Computed values

Ga4Cr (Im-3m, cubic) was studied in hybrid DFT (HSE06) (remark: doubtful), where its density of states within about 0.4 eV of the Fermi level equals 0.096 states/eV per atom.